Computed values

Task: estimate the r²SCAN result for VNi3Se4 (Ima2) (remark: doubtful).
Answer: spin polarisation in the vicinity of the Fermi level -19.35 % and maximum site-projected spin moment 1.459 μ_B

Task: estimate the LDA result for AlCu<sub>4</sub>Ni<sub>2</sub> (R3m, #160) (-2.4% (0001) biaxial strain) (remark: doubtful).
Answer: spin polarisation in the vicinity of the Fermi level -10.93 %

Q: What does LDA give for perovskite O<sub>3</sub>SrV (remark: doubtful: the k-mesh, or the interpolation on it, may be too coarse)?
A: The spin polarisation in the vicinity of the Fermi level is 10.37 % and the maximum site-projected spin moment is 0.280 μ_B.

Q: What does AM05 give for AlCo<sub>4</sub>Ti<sub>5</sub> (P4/mmm, #123) (-3% (110) biaxial strain)?
A: The spin polarisation in the vicinity of the Fermi level is -0.17 % and the maximum site-projected spin moment is 0.485 μ_B.

Task: estimate the PBEsol result for L21 AlCo<sub>2</sub>Nb (remark: doubtful).
Answer: spin polarisation in the vicinity of the Fermi level 41.46 %

Q: What does PBEsol give for CoY<sub>3</sub>Zn<sub>2</sub> (P4/mmm, #123)?
A: The spin polarisation in the vicinity of the Fermi level is -11.32 % and the maximum site-projected spin moment is 0.732 μ_B.

Q: What does PBEsol give for Fe6Ga2N (P4/mmm)?
A: The spin polarisation in the vicinity of the Fermi level is -40.65 %, the maximum site-projected spin moment is 2.247 μ_B, the E<sub>MAE</sub> (easy axis > 0) is -0.009 meV atom⁻¹, the MAE per unit volume (positive for easy-axis anisotropy) is -0.133 MJ/m³ and the orbital magnetic moment μ<sub>L</sub> of the most magnetic species is 0.039 μ_B.

Q: What does LDA give for AsCrOSi (Pmmn, #59) (parallel magnetic moments)?
A: The spin polarisation in the vicinity of the Fermi level is 13.95 % and the maximum site-projected spin moment is 2.860 μ_B.

Task: estimate the LDA result for CoGaGe (P4/nmm) (+2.4% biaxial strain in the (001) plane) (remark: doubtful: the smearing may have much effect on the result).
Answer: spin polarisation in the vicinity of the Fermi level -0.72 % and maximum site-projected spin moment 0.251 μ_B

Task: estimate the PBEsol result for Al<sub>4</sub>Co<sub>5</sub> (I4/mmm, #139) (cell parameters taken from Fe<sub>4</sub>Co<sub>5</sub>) (remark: doubtful).
Answer: spin polarisation in the vicinity of the Fermi level -41.22 %

Task: estimate the PBEsol result for full-Heusler Co<sub>2</sub>SnZr (remark: doubtful).
Answer: spin polarisation in the vicinity of the Fermi level 42.51 %

Task: estimate the rSCAN result for RbCuScF6 (P312) (on the lattice of RbCuAlF6).
Answer: spin polarisation in the vicinity of the Fermi level -100 % and maximum site-projected spin moment 0.778 μ_B

Task: estimate the r²SCAN result for Mn5Pt4Au (P4/mmm) (remark: not the ground state; doubtful).
Answer: spin polarisation in the vicinity of the Fermi level -15.25 %

Q: What does WC give for cubic CaVO3 (Pm-3m) (on the lattice of SrVO3) (remark: doubtful: the k-mesh, or the interpolation on it, may be too coarse)?
A: The spin polarisation in the vicinity of the Fermi level is 13.75 % and the maximum site-projected spin moment is 0.271 μ_B.

Task: estimate the PBEsol result for Ca<sub>2</sub>LuO<sub>6</sub>Ru (P4/mmm, #123) (remark: doubtful).
Answer: spin polarisation in the vicinity of the Fermi level 49.78 %

Task: estimate the AM05 result for infinite-layer CaCoO<sub>2</sub> (P4/mmm, #123) (at a pressure of 4 GPa).
Answer: spin polarisation in the vicinity of the Fermi level -75.65 % and maximum site-projected spin moment 1.657 μ_B